compound, system, method, remark, transition level above valence band of amorphous Al2O3 (+2/+1) [eV]
V_O–H complex near the a-Al2O3/a-SiO2 interface, "1.2 Å deep in a-Al2O3, measured from interface 1", TASK, one site in one model; one charge is only metastable; the glass itself may hold the carrier; the passivant doesn't stay bonded at the defect; its depth differs with its charge; the same calculation in HSE06 missed its lab check, -0.46